{"formula": "monoclinic HfO2", "sg": "P21/c", "case": "S on O's site next to Sn on Hf's site, charge -1, spin 1/2, on the O site with 3 Hf at a mean 2.08 Å, about C1 symmetry, nucleus: Sn with 4 O at 2.04 to 2.27 Å and 1 S at 2.38 Å, part of the defect and with the most spin", "xc": "PBEsol on HSE06 geometries", "remark": "this charge is never the stable one", "net spin on the atom (in its Voronoi cell) [electrons]": 0.303}
{"formula": "4H-SiC", "sg": "P63mc", "case": "vanadium (V, which isn't a vacancy) on Si's site next to interstitial H, 4H polytype, charge -2, spin 1, on the quasi-cubic site of Si, about Cs symmetry, nucleus: C with 3 Si at 1.82 to 1.84 Å and 1 V at 2.07 Å, 2.07 Å from the atom with the most spin", "xc": "r2SCAN on HSE06 geometries", "net spin on the atom (in its Voronoi cell) [electrons]": 0.000}
{"formula": "diamond cubic Si", "sg": "Fd-3m", "case": "Au on Si's site next to Se on Si's site, charge +1, spin 1, about C3v symmetry, nucleus: Si with 4 Si at 2.35 to 2.36 Å, 5.84 Å from the atom with the most spin, mean of 3 alike", "xc": "HSE06", "remark": "the ground state is unsure", "net spin on the atom (in its Voronoi cell) [electrons]": 0.019, "net s spin on the atom (in its PAW sphere) [electrons]": 0.001, "net p spin on the atom (in its PAW sphere) [electrons]": 0.008, "net d spin on the atom (in its PAW sphere) [electrons]": 0.001}
{"formula": "monoclinic ZrO2", "case": "N incorporated on the O sublattice neighboring Nb incorporated on the Zr sublattice (N_O–Nb_Zr), charge +1, spin 1/2, on the O site with 3 Zr at a mean 2.09 Å, about C1 symmetry, nucleus: Zr with 6 O at 2.06 to 2.25 Å and 1 N at 2.19 Å, 2.19 Å from the atom with the most spin", "xc": "PBEsol on HSE06 geometries", "remark": "this charge is never the stable one", "net spin on the atom (in its Voronoi cell) [electrons]": 0.003}